Calculated properties

## In$_{4}$PAs$_{2}$Sb (I$\bar{4}$2m)
PBEsol results
formation energy: -0.16 eV/atom